DFT results

compound & symmetry & system & method & remark & result \\
\hline
orthorhombic AuAg3 & Pnma & Ga atom occupying an Au lattice site (Ga_Au), 1/8 substitution & HSE12 & - & electronic density of states near the Fermi level (within about 0.4 eV) 0.225 states/eV per atom \\
triclinic Cs2RbKCd4Sb2As2 & P1 & - & vdW-DF2 & - & electronic density of states near the Fermi level (within about 0.4 eV) 0.111 states/eV per atom \\
tetragonal Pt2CuAl & P4/mmm & Be atom occupying a Cu lattice site (Be_Cu), 1/8 substitution & r²SCAN+D3(BJ)+SOC & - & electronic density of states near the Fermi level (within about 0.4 eV) 0.209 states/eV per atom \\
1T-PtSe2 & P-3m1 & Sc atom occupying a Pt lattice site (Sc_Pt), 1/9 substitution & r²SCAN+rVV10 & - & electronic density of states near the Fermi level (within about 0.4 eV) 0.217 states/eV per atom \\
monoclinic Zr5Ru6Al & C2/m & Ta atom occupying a Zr lattice site (Ta_Zr) (site 3 of 3), 1/10 substitution & HISS & - & electronic density of states near the Fermi level (within about 0.4 eV) 0.132 states/eV per atom \\
tetragonal LaYCd6 & P4/mmm & - & GAM & - & electronic density of states near the Fermi level (within about 0.4 eV) 0.691 states/eV per atom \\
RhAgF6 & R-3 & Sb substituting for Ag, 1 in 4 & r2SCAN & - & electronic density of states near the Fermi level (within about 0.4 eV) 0.408 states/eV per atom; near-EF spin polarization -69.85 %; total spin moment per cell 6 μ_B; maximum site-projected spin moment 0.707 μ_B \\
cubic BaInO3 & Pm-3m & Hg atom occupying an In lattice site (Hg_In), 1/7 substitution & HSE06 & - & electronic density of states near the Fermi level (within about 0.4 eV) 0.482 states/eV per atom \\
SrNiCu2Ga4 & R-3m & - & HSE06 & - & electronic density of states near the Fermi level (within about 0.4 eV) 0.286 states/eV per atom \\
Ta2W3 & P4/mmm & Ti substituting for W (site 3 of 4), 1 in 24 & OFR2 & - & electronic density of states near the Fermi level (within about 0.4 eV) 0.676 states/eV per atom \\
monoclinic Mn2Al3Si2 & Cm & neutral native Si interstitial (Si_i), 35 atoms per supercell & LDA & doubtful: a label or description may not fit the structure that was computed & electronic density of states near the Fermi level (within about 0.4 eV) 0.345 states/eV per atom; total spin moment per cell 0.000 μ_B; maximum site-projected spin moment 0.000 μ_B \\
orthorhombic Mg2PdGa8 & Cmmm & - & PBEsol & - & electronic density of states near the Fermi level (within about 0.4 eV) 0.362 states/eV per atom \\
tetragonal VIr2Co & P4/mmm & neutral antisite Ir on the vanadium sublattice (Ir_V), 32 atoms per supercell & r²SCAN+SOC & - & electronic density of states near the Fermi level (within about 0.4 eV) 0.758 states/eV per atom \\
hexagonal MgLaSn & P63/mmc & neutral La vacancy (V_La) (site 1 of 2), 36 atoms per supercell & r²SCAN-L & - & electronic density of states near the Fermi level (within about 0.4 eV) 0.577 states/eV per atom \\
trigonal Ti2Ta2AlC3 & P3m1 & N atom occupying a C lattice site (N_C) (site 2 of 6), 16.7% N-doped & r²SCAN-L & - & electronic density of states near the Fermi level (within about 0.4 eV) 0.327 states/eV per atom \\
monoclinic Sr3CaAg8 & C2 & - & optPBE-vdW & - & electronic density of states near the Fermi level (within about 0.4 eV) 0.395 states/eV per atom \\
orthorhombic BaCaAu10 & Pmmm & neutral Au vacancy (V_Au) (site 1 of 5), 24 atoms per supercell & WC & - & electronic density of states near the Fermi level (within about 0.4 eV) 0.336 states/eV per atom \\
monoclinic NbNi2Al5 & C2/m & Co atom occupying a Ni lattice site (Co_Ni), 1/8 substitution & vdW-DF2 & - & electronic density of states near the Fermi level (within about 0.4 eV) 0.316 states/eV per atom \\
fluorite-type PtSn2 & Fm-3m & Fe atom occupying a Sn lattice site (Fe_Sn), 1/16 substitution & LDA & - & electronic density of states near the Fermi level (within about 0.4 eV) 0.444 states/eV per atom; near-EF spin polarization -19.64 %; total spin moment per cell 3.497 μ_B; maximum site-projected spin moment 3.108 μ_B \\
tetragonal Ca2Ni3AgSb4 & P-4m2 & neutral Sb vacancy (V_Sb) (site 2 of 3), 30 atoms per supercell & HSE06 & - & electronic density of states near the Fermi level (within about 0.4 eV) 0.388 states/eV per atom \\
cubic ZnIn2 & Fm-3m & Ge atom occupying an In lattice site (Ge_In), 1/16 substitution & BLYP & doubtful & electronic density of states near the Fermi level (within about 0.4 eV) 0.337 states/eV per atom \\
orthorhombic Ba2Pd3Ga4Sn & C222 & neutral Pd vacancy (V_Pd) (5-fold site), 30 atoms per supercell & r²SCAN+SOC & - & electronic density of states near the Fermi level (within about 0.4 eV) 0.492 states/eV per atom \\
1T-TaS2 & P-3m1 & - & LDA & - & electronic density of states near the Fermi level (within about 0.4 eV) 0.471 states/eV per atom \\
rhombohedral InAlTe3 & R3m & Ge atom occupying an Al lattice site (Ge_Al), 1/7 substitution & r²SCAN+rVV10 & - & electronic density of states near the Fermi level (within about 0.4 eV) 0.294 states/eV per atom \\